formula, symmetry, functional, remark, energy of mixing from NbRuN and NbRuC in the P4/nmm structure [meV/atom]
Nb4Ru4C3N, I4mm, r2SCAN, doubtful: the cell and its end members may not have kept one structure, -0.881